{"formula": "Fe(C6H5N3)(OH)(H2O)4²⁺ (aq)", "case": "octahedral, sextet, ligand bound by 1 ring N, protonated at ring N; ligand, in any protonation state: benzotriazole", "xc": "ωB97M-V/SMD//B3LYP-D4 with no outer waters", "WBI(Fe–N_ring)": 0.26, "Wiberg bond order of the Fe–hydroxide bond": 0.72, "min. Fe–O(aqua) Wiberg bond order (WBO)": 0.16, "greatest Fe–O_w Wiberg index among the water ligands": 0.22}
{"formula": "[Fe(C2H3N3)2(H2O)4]³⁺ dissolved in water", "case": "octahedral, sextet, ligand bound by 2 ring N, protonated at ring N ×2; ligand, in any protonation state: 1,2,4-triazole", "xc": "ωB97M-V/SMD//B3LYP-D4 with no outer waters", "WBI(Fe–N_ring)": 0.28, "min. Fe–O(aqua) Wiberg bond order (WBO)": 0.25, "greatest Fe–O_w Wiberg index among the water ligands": 0.26}
{"formula": "[Fe(C2H3N3)(H2O)5]³⁺ dissolved in water", "case": "octahedral, sextet, ligand bound by 1 ring N, protonated at ring N; ligand, in any protonation state: 1,2,4-triazole", "xc": "ωB97M-V/SMD//B3LYP-D4 with no outer waters", "WBI(Fe–N_ring)": 0.31, "min. Fe–O(aqua) Wiberg bond order (WBO)": 0.24, "greatest Fe–O_w Wiberg index among the water ligands": 0.27}